Task: estimate the r2SCAN+rVV10 result for the reaction MoCl5 → MoCl4* + Cl* at a full inhibitor layer of butylphosphonic acid (bound by BuPO3H2 + OH* → PC4H10O3* + H2O; 4.5 per nm²), less one molecule per cell, on hydroxylated m-ZrO$_{2}$($\bar{1}$11) with 4.5 bridging OH/nm² (supercell area of 1.33 nm²) (remark: an unconfirmed saddle; the reference layer relaxed to a lower form).
Answer: atoms-in-molecules (AIM) charge of the reacting Zr atom at the transition state 2.63 e, atoms-in-molecules (AIM) charge of the reacting O atom at the transition state -1.20 e, atoms-in-molecules (AIM) charge of the reacting Mo atom at the transition state 2.13 e and atoms-in-molecules (AIM) charge of the reacting Cl atom at the transition state -0.58 e